Computed values

Compound & Space group & Method & Mass density [g/cm³] & Decomposition energy ΔE_d (compound minus competing phases) [meV/atom] & Cohesive energy (E_coh) [eV/atom] & Electronic DOS g(E_F) [per eV per atom] \\
\hline
YPdGa2 & Cmcm, No. 63 & r2SCAN meta-GGA & 7.58 & -22 & 4.33 & 0.38 \\